Calculated properties

Calculations on orthorhombic P(010)/tetragonal Ca$_{4}$As$_{2}$O(001) with r2SCAN+rVV10 with HSE06 band edges yield a valence offset (film less substrate) of 0.161 eV and a conduction offset (film less substrate) of -1.31 eV.